DFT results

r²SCAN run on a-InGaZnO4 model prepared by cooling at 270 K/ps, Zn atom (bonded to 4 O; 3.83 Å from the defect) at interstitial H (charge -1; as H on metal; nearest metals Zn at 1.7 Å, Zn at 1.7 Å, Zn at 2.4 Å, Zn at 2.5 Å and Zn at 3.0 Å) (remark: not checked against measurements; a learned potential made the glass; usually not the lowest form at this charge; without the cell's charged background, about 0.2 eV higher per unit of positive charge; with the core hole its sign may differ) finished: initial-state Zn 1s binding-energy shift (relative to its element's mean in the defect-free film) = -0.42 eV, initial-state Zn 1s binding-energy shift (relative to the same atom without the defect) = -0.35 eV
r²SCAN run on In-Zn-O in the amorphous phase (In:Zn at. ratio 1:3), Zn atom (bonded to 4 O; 3.67 Å from the defect) at interstitial H (charge +1; as a hydroxyl; nearest metals Zn at 2.1 Å, Zn at 2.4 Å, In at 2.6 Å, In at 2.7 Å and Zn at 2.7 Å) (remark: not checked against measurements; a learned potential made the glass; includes a lasting rearrangement of the glass; without the cell's charged background, about 0.2 eV higher per unit of positive charge; with the core hole its sign may differ) finished: initial-state Zn 1s binding-energy shift (relative to its element's mean in the defect-free film) = -0.12 eV, initial-state Zn 1s binding-energy shift (relative to the same atom without the defect) = 0.04 eV